{"compound": "TiGeAs2O", "space_group": "P21", "method": "DFT (r2SCAN)", "remark": "doubtful: it includes the strain energy of another functional's geometry", "ΔE_mix vs. Cmc21 Ge2As2O and Cmc21 Ti2As2O [meV atom⁻¹]": 105.7}